Task: estimate the r2SCAN linear response result for Fe7As (space group Im-3m) (transition: Curie).
Answer: linear-response Curie–Weiss temperature Θ_CW 2453 K, spin-wave bandwidth (linear response) 990 meV and spin wave stiffness coefficient calculated by the linear-response method 449 meV Å²

Task: estimate the DFT-r2SCAN result for Mg6PtO8 (space group Cmmm).
Answer: calculated band gap E_g 2.80 eV

Q: What does DFT-HSE06 give for KO3 (potassium ozonide) (space group Imm2)?
A: The calculated min. direct gap is 3.44 eV and the mass density is 1.89 g/cm³.

Task: estimate the r2SCAN+U result for Ra2GdWO6 (space group Cmc2_1).
Answer: net magnetic moment μ 0.00 μ_B/atom

Q: What does DFT-PBE give for YVO3 (space group Pnma)?
A: The bulk elastic modulus is 187 GPa.

Task: estimate the DFT-r2SCAN result for MnNiBe2 (space group F-43m).
Answer: largest local moment 2.86 Bohr magnetons, J_s 0.92 T, magnitude of the spin polarisation P at the Fermi energy 6 % and E(lowest non-FM order) − E(FM) 95 meV per magnetic atom

Task: estimate the r2SCAN+rVV10 result for Ag2HgBr4 (space group Cmmm).
Answer: mean atomic volume 26.6 A^3/atom

Q: What does DFT-PBE give for YSi (yttrium monosilicide) (space group Fm-3m)?
A: The net magnetic moment μ is 0.00 μ_B/atom.

Task: estimate the r2SCAN+U result for Fe2Mo4O15 (space group P-6).
Answer: largest local moment 3.93 Bohr magnetons, J_s 0.00 T and E(lowest non-FM order) − E(FM) -5.3 meV per magnetic atom

Task: estimate the r2SCAN+U result for TaMoO4 (space group P-421m).
Answer: current spin polarization along the optimal direction 0.0 %, maximal altermagnetic spin-splitting energy 0.00 eV, average altermagnetic spin splitting 0.000 eV and stabilization energy of the best altermagnetic state over the best non-altermagnetic state -3.3 meV per magnetic atom

Q: What does r2SCAN+rVV10 give for ScPtP (space group F-43m)?
A: The net magnetic moment μ is 0.00 μ_B/atom.

Q: What does DFT-HSE06 give for Ag2CuO2 (space group Immm)?
A: The calculated band gap E_g is 0.63 eV.

Task: estimate the DFT-PBE result for MoIr3 (space group P6_3/mmc).
Answer: net magnetic moment μ 0.00 μ_B/atom

Task: estimate the r2SCAN+U result for VCO3 (space group R-3c).
Answer: calculated min. direct gap 2.47 eV

Task: estimate the r2SCAN+rVV10 result for Lu2MgSe4 (space group Imma).
Answer: formation energy -1.88 eV atom⁻¹

Task: estimate the r2SCAN+U+rVV10 result for CsCrCl3 (space group C2/c).
Answer: formation energy -1.80 eV atom⁻¹

Q: What does r2SCAN+rVV10 give for alpha-CoI2 (space group P-3m1)?
A: The mass density is 5.67 g/cm³ and the cohesion energy is 2.88 eV atom⁻¹.
Experiment gives it a density of 5.58 g/cm³ and a cohesive energy of 2.52 eV per atom (heats of formation).

Q: What does DFT-r2SCAN give for Ce3Ga2B12 (space group I4/mmm) (remark: the magnetic order is undecided)?
A: The net magnetic moment μ is 0.00 μ_B/atom.

Q: What does DFT-r2SCAN give for CsFe3Sb5 (space group P6/mmm)?
A: The mean atomic volume is 27.5 A^3/atom.

Task: estimate the DFT-r2SCAN result for RbLu2F7 (space group Cmmm).
Answer: mean atomic volume 16.4 A^3/atom

Q: What does DFT-r2SCAN give for Lu6Co2Ga (space group Immm)?
A: The mean atomic volume is 22.1 A^3/atom.

Task: estimate the r2SCAN+rVV10 result for BaMo3Te3 (space group P6_3/m).
Answer: net magnetic moment μ 0.00 μ_B/atom

Q: What does PBEsol+DMFT at 600 K give for NiRe2O8 (nickel perrhenate) (space group C2/m)?
A: The relative spectral weight of the magnetic ions at the poorer edge of that gap is 1 %.

Q: What does r2SCAN+rVV10 give for Y2Te3 (yttrium(III) telluride) (space group Pnma)?
A: The mean atomic volume is 32.1 A^3/atom.